{"formula": "CO adsorbed on a free monolayer of MoSe2", "case": "coverage 0.66 per nm², intact", "xc": "r2SCAN+rVV10", "minimum nonbonded C(ads)···Se(surf) distance [Å]": 3.58, "maximum adsorption-induced C–O bond length change [Å]": 0.001}